Formula  Symmetry  Method  Excess enthalpy over a mechanical mixture of R3 MgGa2HfO6 and R3 MgIn2HfO6 [meV per atom]
rhombohedral HfGaInMgO6  No. 146  RPA@r2SCAN  17.25